Relaxed structures from a DFT study of Sc on Al's site at the threading edge (a-type) dislocation in AlN (P63mc)

They can include metastable forms and reference structures, such as a clean host or a free molecule. Learned potentials proposed many of the starting structures, and made any amorphous part.

The defect in the perfect supercell (Al335N336Sc, charge +2), relaxed in r2SCAN:
672
Lattice="17.088 -18.8346 0 20.1949 18.8346 0 0 0 9.9566" pbc="T T T"
N 15.534 -14.343 1.887
N 18.642 -14.343 1.888
N 21.752 -14.347 1.883
N 10.871 -11.658 1.883
N 13.976 -11.652 1.885
N 17.088 -11.653 1.882
N 20.2 -11.652 1.885
N 23.305 -11.657 1.884
N 9.319 -8.968 1.883
N 12.425 -8.965 1.883
N 15.533 -8.965 1.883
N 18.643 -8.964 1.883
N 21.752 -8.964 1.884
N 24.857 -8.967 1.883
N 7.767 -6.279 1.883
N 10.873 -6.276 1.883
N 13.98 -6.275 1.883
N 17.088 -6.275 1.883
N 20.196 -6.275 1.883
N 23.303 -6.276 1.883
N 26.409 -6.278 1.883
N 29.515 -6.28 1.883
N 6.216 -3.59 1.884
N 9.322 -3.587 1.884
N 12.428 -3.586 1.883
N 15.535 -3.586 1.883
N 18.642 -3.586 1.883
N 21.748 -3.586 1.883
N 24.855 -3.587 1.883
N 27.961 -3.588 1.883
N 31.067 -3.591 1.883
N 1.559 -0.901 1.888
N 4.665 -0.899 1.882
N 7.771 -0.897 1.884
N 10.876 -0.896 1.884
N 13.982 -0.896 1.884
N 17.088 -0.896 1.883
N 20.195 -0.896 1.883
N 23.301 -0.896 1.883
N 26.406 -0.897 1.883
N 29.512 -0.898 1.883
N 32.617 -0.9 1.882
N 35.724 -0.901 1.887
N 3.113 1.791 1.888
N 6.222 1.796 1.885
N 9.326 1.795 1.884
N 12.431 1.795 1.884
N 15.536 1.794 1.884
N 18.642 1.794 1.884
N 21.747 1.794 1.883
N 24.852 1.794 1.883
N 27.957 1.794 1.883
N 31.06 1.795 1.885
N 34.17 1.791 1.887
N 7.771 4.486 1.884
N 10.877 4.485 1.884
N 13.982 4.484 1.884
N 17.088 4.484 1.884
N 20.194 4.484 1.883
N 23.3 4.484 1.883
N 26.406 4.485 1.883
N 29.512 4.486 1.883
N 32.619 4.487 1.882
N 9.323 7.176 1.884
N 12.429 7.174 1.884
N 15.535 7.174 1.883
N 18.641 7.174 1.883
N 21.748 7.174 1.883
N 24.854 7.174 1.883
N 27.96 7.175 1.883
N 10.875 9.865 1.883
N 13.981 9.863 1.883
N 17.088 9.863 1.883
N 20.194 9.863 1.883
N 23.301 9.863 1.883
N 26.408 9.864 1.883
N 15.533 12.551 1.884
N 18.641 12.552 1.883
N 21.748 12.552 1.883
N 24.856 12.552 1.884
N 17.085 15.238 1.885
N 20.195 15.242 1.882
N 23.304 15.239 1.885
N 17.088 -17.041 1.994
Al 13.978 -15.245 2.468
Al 17.088 -15.233 2.502
Al 20.198 -15.245 2.469
Al 12.425 -12.554 2.472
Al 21.752 -12.553 2.472
Al 15.532 -12.546 2.471
Al 18.644 -12.546 2.472
Al 10.873 -9.864 2.472
Al 13.979 -9.859 2.473
Al 17.088 -9.859 2.471
Al 20.198 -9.859 2.473
Al 23.304 -9.863 2.472
Al 26.41 -9.865 2.472
Al 9.321 -7.175 2.472
Al 12.427 -7.172 2.472
Al 15.535 -7.171 2.472
Al 18.642 -7.171 2.472
Al 21.75 -7.171 2.472
Al 24.856 -7.174 2.472
Al 27.962 -7.176 2.472
Al 4.664 -4.49 2.473
Al 7.77 -4.486 2.472
Al 10.875 -4.483 2.472
Al 13.982 -4.482 2.472
Al 17.089 -4.482 2.472
Al 20.195 -4.482 2.472
Al 23.302 -4.482 2.472
Al 26.408 -4.484 2.472
Al 29.513 -4.486 2.472
Al 3.114 -1.801 2.472
Al 6.219 -1.796 2.472
Al 9.324 -1.794 2.472
Al 12.43 -1.793 2.472
Al 15.536 -1.792 2.472
Al 18.642 -1.792 2.472
Al 21.748 -1.793 2.472
Al 24.854 -1.793 2.472
Al 27.959 -1.795 2.472
Al 31.064 -1.797 2.471
Al 34.169 -1.801 2.471
Al 1.566 0.89 2.503
Al 4.67 0.894 2.472
Al 7.774 0.897 2.473
Al 10.878 0.897 2.473
Al 13.983 0.897 2.472
Al 17.089 0.898 2.472
Al 20.195 0.897 2.472
Al 23.3 0.897 2.472
Al 26.405 0.897 2.472
Al 29.509 0.896 2.473
Al 32.613 0.894 2.471
Al 35.717 0.89 2.502
Al 6.218 3.59 2.472
Al 9.324 3.588 2.472
Al 12.43 3.588 2.472
Al 15.536 3.588 2.472
Al 18.642 3.588 2.472
Al 21.748 3.588 2.472
Al 24.853 3.588 2.472
Al 27.959 3.588 2.472
Al 31.065 3.589 2.472
Al 7.77 6.28 2.472
Al 10.876 6.278 2.472
Al 13.982 6.278 2.472
Al 17.088 6.277 2.472
Al 20.195 6.277 2.472
Al 23.301 6.278 2.472
Al 26.407 6.278 2.472
Al 29.514 6.279 2.472
Al 12.427 8.968 2.472
Al 15.534 8.967 2.472
Al 18.641 8.967 2.472
Al 21.748 8.967 2.472
Al 24.855 8.967 2.472
Al 27.962 8.968 2.472
Al 13.979 11.656 2.472
Al 17.087 11.656 2.472
Al 20.195 11.656 2.472
Al 23.302 11.656 2.472
Al 26.41 11.657 2.472
Al 15.53 14.344 2.473
Al 18.641 14.345 2.472
Al 21.749 14.346 2.472
Al 20.195 17.037 2.469
N 13.977 -15.245 4.368
N 17.088 -15.236 4.405
N 20.199 -15.244 4.369
N 12.425 -12.554 4.372
N 21.751 -12.554 4.373
N 15.532 -12.547 4.37
N 18.644 -12.547 4.371
N 10.873 -9.864 4.372
N 13.979 -9.86 4.372
N 17.088 -9.861 4.373
N 20.197 -9.86 4.373
N 23.303 -9.864 4.373
N 26.409 -9.866 4.373
N 9.321 -7.175 4.372
N 12.427 -7.172 4.372
N 15.535 -7.171 4.372
N 18.642 -7.171 4.372
N 21.749 -7.172 4.372
N 24.855 -7.174 4.372
N 27.961 -7.176 4.372
N 4.664 -4.489 4.373
N 7.77 -4.486 4.373
N 10.875 -4.483 4.372
N 13.982 -4.482 4.372
N 17.088 -4.482 4.372
N 20.195 -4.482 4.372
N 23.301 -4.483 4.372
N 26.407 -4.485 4.372
N 29.513 -4.486 4.372
N 3.114 -1.8 4.371
N 6.218 -1.796 4.373
N 9.324 -1.794 4.373
N 12.429 -1.793 4.373
N 15.535 -1.793 4.373
N 18.642 -1.793 4.373
N 21.748 -1.793 4.372
N 24.853 -1.794 4.372
N 27.959 -1.795 4.372
N 31.065 -1.796 4.372
N 34.169 -1.801 4.37
N 1.563 0.891 4.405
N 4.669 0.894 4.371
N 7.773 0.896 4.373
N 10.878 0.897 4.373
N 13.983 0.897 4.373
N 17.089 0.897 4.373
N 20.194 0.897 4.373
N 23.3 0.897 4.372
N 26.405 0.896 4.372
N 29.509 0.895 4.372
N 32.613 0.894 4.37
N 35.72 0.891 4.404
N 6.217 3.589 4.373
N 9.323 3.588 4.373
N 12.429 3.588 4.373
N 15.535 3.587 4.373
N 18.641 3.587 4.373
N 21.747 3.587 4.373
N 24.853 3.587 4.372
N 27.96 3.588 4.372
N 31.066 3.588 4.372
N 7.769 6.279 4.373
N 10.875 6.278 4.373
N 13.981 6.277 4.373
N 17.088 6.277 4.373
N 20.194 6.277 4.373
N 23.301 6.277 4.372
N 26.407 6.278 4.372
N 29.514 6.279 4.372
N 12.427 8.968 4.373
N 15.534 8.967 4.373
N 18.641 8.967 4.372
N 21.748 8.967 4.372
N 24.855 8.967 4.372
N 27.962 8.968 4.372
N 13.979 11.656 4.372
N 17.087 11.657 4.372
N 20.195 11.657 4.373
N 23.302 11.657 4.372
N 26.41 11.657 4.372
N 15.53 14.345 4.372
N 18.64 14.346 4.373
N 21.749 14.346 4.373
N 20.195 17.035 4.368
Al 17.088 -17.041 4.976
Al 15.524 -14.339 4.96
Al 18.653 -14.339 4.961
Al 21.753 -14.348 4.961
Al 10.872 -11.658 4.961
Al 13.978 -11.653 4.96
Al 17.088 -11.654 4.961
Al 20.199 -11.653 4.96
Al 23.305 -11.657 4.961
Al 9.32 -8.968 4.961
Al 12.426 -8.965 4.961
Al 15.534 -8.965 4.961
Al 18.643 -8.965 4.961
Al 21.751 -8.965 4.961
Al 24.857 -8.968 4.961
Al 7.768 -6.279 4.961
Al 10.874 -6.277 4.961
Al 13.981 -6.276 4.961
Al 17.088 -6.276 4.961
Al 20.196 -6.276 4.961
Al 23.303 -6.276 4.961
Al 26.409 -6.278 4.961
Al 29.515 -6.28 4.961
Al 6.216 -3.59 4.961
Al 9.322 -3.588 4.961
Al 12.429 -3.587 4.961
Al 15.535 -3.586 4.961
Al 18.642 -3.586 4.961
Al 21.749 -3.586 4.961
Al 24.855 -3.587 4.961
Al 27.961 -3.589 4.961
Al 31.067 -3.591 4.961
Al 1.557 -0.912 4.961
Al 4.665 -0.899 4.962
Al 7.771 -0.898 4.961
Al 10.877 -0.897 4.961
Al 13.983 -0.896 4.961
Al 17.089 -0.896 4.961
Al 20.195 -0.896 4.961
Al 23.301 -0.896 4.961
Al 26.407 -0.897 4.961
Al 29.512 -0.898 4.961
Al 32.618 -0.9 4.961
Al 35.726 -0.912 4.96
Al 3.122 1.798 4.961
Al 6.221 1.794 4.96
Al 9.326 1.794 4.961
Al 12.431 1.794 4.961
Al 15.536 1.794 4.961
Al 18.642 1.794 4.961
Al 21.747 1.794 4.961
Al 24.853 1.794 4.961
Al 27.958 1.794 4.961
Al 31.062 1.794 4.96
Al 34.161 1.798 4.96
Al 7.771 4.486 4.961
Al 10.877 4.485 4.961
Al 13.983 4.484 4.961
Al 17.089 4.484 4.961
Al 20.195 4.484 4.961
Al 23.301 4.484 4.961
Al 26.407 4.484 4.961
Al 29.513 4.485 4.961
Al 32.619 4.487 4.961
Al 9.323 7.176 4.961
Al 12.429 7.174 4.961
Al 15.535 7.174 4.961
Al 18.642 7.174 4.961
Al 21.748 7.174 4.961
Al 24.854 7.174 4.961
Al 27.961 7.175 4.961
Al 10.875 9.865 4.961
Al 13.981 9.863 4.961
Al 17.088 9.863 4.961
Al 20.195 9.863 4.961
Al 23.302 9.863 4.961
Al 26.409 9.864 4.961
Al 15.533 12.552 4.961
Al 18.641 12.552 4.961
Al 21.749 12.552 4.961
Al 24.857 12.552 4.961
Al 17.085 15.24 4.96
Al 20.195 15.242 4.961
Al 23.305 15.24 4.96
N 17.088 -17.041 6.917
N 15.517 -14.335 6.853
N 18.659 -14.335 6.853
N 21.755 -14.346 6.863
N 10.87 -11.657 6.861
N 13.975 -11.65 6.859
N 17.088 -11.654 6.863
N 20.201 -11.65 6.86
N 23.306 -11.656 6.862
N 9.319 -8.968 6.861
N 12.424 -8.964 6.861
N 15.533 -8.964 6.861
N 18.643 -8.964 6.861
N 21.752 -8.963 6.861
N 24.857 -8.967 6.862
N 7.767 -6.279 6.862
N 10.873 -6.276 6.861
N 13.981 -6.275 6.861
N 17.088 -6.275 6.861
N 20.196 -6.275 6.862
N 23.303 -6.275 6.861
N 26.409 -6.278 6.861
N 29.515 -6.28 6.861
N 6.216 -3.59 6.862
N 9.322 -3.587 6.862
N 12.428 -3.586 6.862
N 15.535 -3.586 6.862
N 18.642 -3.586 6.862
N 21.748 -3.586 6.862
N 24.855 -3.586 6.861
N 27.96 -3.588 6.861
N 31.066 -3.591 6.861
N 1.558 -0.919 6.854
N 4.664 -0.899 6.863
N 7.771 -0.897 6.862
N 10.877 -0.896 6.862
N 13.982 -0.896 6.862
N 17.088 -0.896 6.862
N 20.195 -0.896 6.862
N 23.301 -0.896 6.862
N 26.406 -0.897 6.861
N 29.512 -0.898 6.861
N 32.618 -0.899 6.863
N 35.725 -0.919 6.853
N 3.128 1.801 6.854
N 6.224 1.795 6.86
N 9.327 1.795 6.861
N 12.431 1.794 6.862
N 15.536 1.794 6.862
N 18.642 1.794 6.862
N 21.747 1.794 6.862
N 24.852 1.794 6.861
N 27.956 1.794 6.861
N 31.058 1.795 6.859
N 34.154 1.801 6.853
N 7.772 4.486 6.862
N 10.877 4.485 6.862
N 13.983 4.484 6.862
N 17.088 4.484 6.862
N 20.194 4.484 6.862
N 23.3 4.484 6.862
N 26.406 4.485 6.861
N 29.511 4.486 6.861
N 32.616 4.488 6.863
N 9.323 7.176 6.862
N 12.429 7.174 6.862
N 15.535 7.174 6.862
N 18.641 7.173 6.862
N 21.748 7.174 6.862
N 24.854 7.174 6.861
N 27.96 7.175 6.861
N 10.875 9.865 6.862
N 13.981 9.863 6.861
N 17.087 9.863 6.861
N 20.195 9.863 6.861
N 23.301 9.863 6.861
N 26.408 9.864 6.861
N 15.532 12.55 6.861
N 18.64 12.551 6.861
N 21.749 12.551 6.862
N 24.857 12.551 6.861
N 17.084 15.237 6.859
N 20.195 15.24 6.863
N 23.306 15.237 6.86
Al 17.088 -15.201 7.425
Al 12.424 -12.552 7.449
Al 21.752 -12.551 7.45
Al 10.873 -9.863 7.45
Al 13.978 -9.858 7.449
Al 20.199 -9.858 7.45
Al 12.427 -7.171 7.45
Al 4.665 -4.491 7.45
Al 29.513 -4.487 7.45
Al 27.959 -1.795 7.45
Al 31.064 -1.797 7.45
Al 1.593 0.874 7.425
Al 7.776 0.897 7.45
Al 26.404 0.897 7.45
Al 29.507 0.896 7.449
Al 35.69 0.874 7.425
Al 6.22 3.589 7.45
Al 27.959 3.588 7.45
Al 31.064 3.588 7.449
Al 26.407 6.278 7.45
Al 29.513 6.279 7.45
Al 27.962 8.968 7.45
Al 13.979 11.656 7.45
Al 17.087 11.656 7.45
Al 20.195 11.656 7.45
Al 23.303 11.656 7.45
Al 15.53 14.343 7.449
Al 18.639 14.344 7.449
Al 21.75 14.345 7.449
Al 13.975 -15.244 7.45
Al 20.201 -15.243 7.451
Al 15.528 -12.542 7.451
Al 18.648 -12.542 7.451
Al 17.088 -9.859 7.45
Al 23.304 -9.863 7.45
Al 26.41 -9.865 7.45
Al 9.321 -7.175 7.45
Al 15.535 -7.171 7.45
Al 18.642 -7.171 7.45
Al 21.75 -7.171 7.45
Al 24.856 -7.174 7.45
Al 27.961 -7.176 7.45
Al 7.77 -4.486 7.45
Al 10.876 -4.483 7.45
Al 13.982 -4.482 7.45
Al 17.089 -4.482 7.45
Al 20.195 -4.482 7.45
Al 23.302 -4.482 7.45
Al 26.408 -4.484 7.45
Al 3.115 -1.806 7.451
Al 6.219 -1.797 7.45
Al 9.324 -1.794 7.45
Al 12.43 -1.793 7.45
Al 15.536 -1.792 7.45
Al 18.642 -1.792 7.45
Al 21.748 -1.793 7.45
Al 24.854 -1.793 7.45
Al 34.168 -1.807 7.451
Al 4.676 0.896 7.452
Al 10.879 0.897 7.45
Al 13.984 0.897 7.45
Al 17.089 0.897 7.45
Al 20.195 0.897 7.45
Al 23.3 0.897 7.45
Al 32.608 0.896 7.451
Al 9.325 3.588 7.45
Al 12.43 3.588 7.45
Al 15.536 3.588 7.45
Al 18.642 3.588 7.45
Al 21.748 3.587 7.45
Al 24.853 3.588 7.45
Al 7.77 6.28 7.45
Al 10.876 6.278 7.45
Al 13.982 6.278 7.45
Al 17.088 6.277 7.45
Al 20.195 6.277 7.45
Al 23.301 6.277 7.45
Al 12.427 8.968 7.45
Al 15.534 8.967 7.45
Al 18.641 8.967 7.45
Al 21.748 8.967 7.45
Al 24.855 8.967 7.45
Al 26.411 11.656 7.45
Al 20.195 17.034 7.45
N 17.088 -15.082 9.302
N 13.975 -9.851 9.35
N 31.058 -1.8 9.35
N 1.696 0.814 9.302
N 35.587 0.814 9.302
N 15.525 14.337 9.35
N 13.98 -15.246 9.355
N 20.196 -15.246 9.356
N 12.423 -12.552 9.351
N 21.753 -12.551 9.351
N 15.518 -12.518 9.351
N 18.658 -12.518 9.351
N 10.872 -9.863 9.351
N 17.088 -9.852 9.35
N 20.201 -9.851 9.35
N 23.304 -9.862 9.351
N 26.409 -9.865 9.351
N 9.322 -7.175 9.351
N 12.426 -7.169 9.35
N 15.534 -7.169 9.35
N 18.642 -7.169 9.351
N 21.751 -7.169 9.351
N 24.855 -7.174 9.351
N 27.961 -7.177 9.351
N 4.669 -4.497 9.35
N 7.771 -4.487 9.351
N 10.876 -4.483 9.351
N 13.982 -4.482 9.351
N 17.088 -4.481 9.351
N 20.195 -4.481 9.351
N 23.302 -4.482 9.351
N 26.406 -4.485 9.351
N 29.511 -4.488 9.35
N 3.131 -1.827 9.351
N 6.225 -1.8 9.35
N 9.326 -1.795 9.351
N 12.43 -1.793 9.351
N 15.536 -1.792 9.351
N 18.642 -1.792 9.351
N 21.747 -1.793 9.351
N 24.853 -1.793 9.351
N 27.956 -1.796 9.35
N 34.151 -1.828 9.351
N 4.701 0.892 9.351
N 7.783 0.896 9.351
N 10.881 0.897 9.351
N 13.984 0.897 9.351
N 17.089 0.897 9.351
N 20.194 0.897 9.351
N 23.299 0.897 9.351
N 26.402 0.896 9.35
N 29.5 0.895 9.35
N 32.581 0.892 9.351
N 6.22 3.589 9.351
N 9.325 3.588 9.351
N 12.43 3.588 9.351
N 15.535 3.587 9.351
N 18.641 3.587 9.351
N 21.747 3.587 9.351
N 24.853 3.587 9.351
N 27.958 3.588 9.351
N 31.063 3.589 9.351
N 7.771 6.28 9.351
N 10.876 6.278 9.351
N 13.982 6.277 9.351
N 17.088 6.277 9.351
N 20.195 6.277 9.351
N 23.301 6.277 9.351
N 26.407 6.278 9.351
N 29.513 6.279 9.35
N 12.427 8.967 9.351
N 15.534 8.966 9.351
N 18.641 8.966 9.351
N 21.748 8.966 9.351
N 24.855 8.967 9.351
N 27.962 8.968 9.351
N 13.977 11.654 9.35
N 17.086 11.655 9.351
N 20.195 11.655 9.351
N 23.303 11.655 9.351
N 26.412 11.654 9.351
N 18.64 14.343 9.351
N 21.75 14.343 9.351
N 20.195 17.039 9.355
Sc 17.088 -17.041 9.874
Al 15.519 -14.303 9.939
Al 18.657 -14.303 9.939
Al 21.756 -14.346 9.939
Al 10.87 -11.657 9.939
Al 23.307 -11.656 9.94
Al 13.968 -11.64 9.941
Al 17.088 -11.645 9.936
Al 20.208 -11.64 9.941
Al 9.319 -8.968 9.939
Al 12.423 -8.961 9.94
Al 15.533 -8.961 9.939
Al 18.644 -8.961 9.939
Al 21.754 -8.96 9.94
Al 24.858 -8.967 9.94
Al 7.769 -6.28 9.939
Al 10.873 -6.276 9.939
Al 13.981 -6.274 9.939
Al 17.089 -6.274 9.939
Al 20.197 -6.274 9.939
Al 23.304 -6.275 9.939
Al 26.409 -6.278 9.939
Al 29.514 -6.281 9.939
Al 6.219 -3.593 9.939
Al 9.323 -3.588 9.939
Al 12.429 -3.586 9.939
Al 15.535 -3.586 9.939
Al 18.642 -3.586 9.939
Al 21.749 -3.586 9.939
Al 24.855 -3.587 9.939
Al 27.96 -3.589 9.939
Al 31.064 -3.593 9.939
Al 1.586 -0.934 9.939
Al 4.673 -0.904 9.937
Al 7.774 -0.898 9.939
Al 10.878 -0.897 9.939
Al 13.983 -0.896 9.939
Al 17.089 -0.896 9.939
Al 20.195 -0.896 9.939
Al 23.3 -0.896 9.939
Al 26.405 -0.897 9.939
Al 29.509 -0.899 9.939
Al 32.61 -0.905 9.936
Al 35.697 -0.934 9.939
Al 3.155 1.784 9.939
Al 6.237 1.795 9.941
Al 9.331 1.795 9.94
Al 12.432 1.794 9.94
Al 15.537 1.794 9.94
Al 18.642 1.794 9.94
Al 21.747 1.794 9.939
Al 24.851 1.794 9.939
Al 27.953 1.794 9.94
Al 31.046 1.795 9.941
Al 34.128 1.784 9.939
Al 7.773 4.487 9.94
Al 10.878 4.485 9.94
Al 13.983 4.484 9.94
Al 17.089 4.484 9.94
Al 20.195 4.484 9.939
Al 23.3 4.484 9.939
Al 26.406 4.485 9.939
Al 29.511 4.486 9.939
Al 32.616 4.488 9.938
Al 9.324 7.176 9.94
Al 12.429 7.174 9.94
Al 15.535 7.173 9.94
Al 18.642 7.173 9.939
Al 21.748 7.173 9.939
Al 24.854 7.174 9.939
Al 27.96 7.175 9.939
Al 10.875 9.865 9.939
Al 13.98 9.862 9.94
Al 17.088 9.862 9.939
Al 20.195 9.862 9.939
Al 23.302 9.862 9.939
Al 26.409 9.862 9.939
Al 15.531 12.547 9.94
Al 18.641 12.55 9.939
Al 21.748 12.55 9.939
Al 24.859 12.547 9.94
Al 17.078 15.225 9.941
Al 20.195 15.238 9.938
Al 23.312 15.226 9.941
